Crystal	Symmetry	Theory	Remark	Result
Ca8Sb5Te	I-4, tetragonal	r²SCAN+rVV10	-	C16 -2.1 GPa
Ca2LaAgSe4	P2/m, monoclinic	r²SCAN+rVV10	-	C11 87.1 GPa; C12 34.4 GPa; C13 45.0 GPa; C22 99.0 GPa; C23 39.9 GPa; C33 92.4 GPa
Sr3Ag2Bi4	C2/m, monoclinic	r²SCAN+rVV10	-	C44 4.5 GPa; C55 22.7 GPa; C66 22.7 GPa; C15 5.3 GPa; C25 -1.9 GPa; C35 -6.6 GPa
Mg3Au3Ga2	C2/m	DFT-r2SCAN	-	C44 29.8 GPa; C55 16.4 GPa; C66 19.7 GPa; C15 0.3 GPa; C25 -1.7 GPa; C35 -3.2 GPa
C3H5CuN4S	P21/c	r²SCAN+rVV10	-	C44 13.6 GPa; C55 11.3 GPa; C66 11.7 GPa; C15 -5.2 GPa; C25 2.5 GPa; C35 -12.6 GPa
Cd2Sn2SbAs3	C2, monoclinic	r²SCAN+rVV10	-	C46 0.2 GPa
CuC3N3H4Br	P-1, triclinic	r²SCAN+rVV10	-	C45 2.5 GPa; C46 -3.6 GPa; C56 3.2 GPa
Ag3VSeS3	R3m, rhombohedral	r²SCAN+rVV10	-	C11 40.0 GPa; C12 19.9 GPa; C13 22.3 GPa; C33 28.3 GPa; C44 13.8 GPa; C14 6.3 GPa
IrBi4	R-3m, rhombohedral	r²SCAN+rVV10	-	C11 59.7 GPa; C12 35.2 GPa; C13 19.6 GPa; C33 29.6 GPa; C44 5.5 GPa; C14 0.2 GPa
Zn2Sn2As3P	C2	r²SCAN+rVV10	-	C46 0.0 GPa
SrAs2S4	P1	r²SCAN+rVV10	-	C44 4.3 GPa; C55 2.9 GPa; C66 16.6 GPa; C14 1.3 GPa; C15 -2.6 GPa; C16 -6.5 GPa
Ag3PtF8	C222, orthorhombic	DFT-r2SCAN	elastically unstable	C11 21.6 GPa; C12 15.2 GPa; C13 21.5 GPa; C22 29.1 GPa; C23 26.9 GPa; C33 81.4 GPa
CaRh2Ga9	P6/mmm, hexagonal	DFT-r2SCAN	-	C11 164 GPa; C12 92.4 GPa; C13 46.4 GPa; C33 103 GPa; C44 43.3 GPa
AgInGeS4	I-4, tetragonal	r²SCAN+rVV10	-	C16 -0.1 GPa
Nb5In2	C2/m	DFT-r2SCAN	-	C46 4.0 GPa
Ag2ZnFeF7	Imma	r²SCAN+U	-	C11 143 GPa; C12 71.5 GPa; C13 56.3 GPa; C22 112 GPa; C23 66.0 GPa; C33 104 GPa